1. baddeleyite (zirconia), N_O-Sr_Zr, charge +2, spin 1/2, on the O site with 3 Zr at a mean 2.09 Å, about C1 symmetry, nucleus: Zr with 6 O at 2.07 to 2.20 Å and 1 N at 2.41 Å, 2.41 Å from the atom with the most spin: DD-PBE0 on HSE06 geometries (remark: the isotropic part is numerically unsure by about 3 MHz; the isotropic part lacks core polarization) ⁹¹Zr Fermi contact term A_iso 6.91 MHz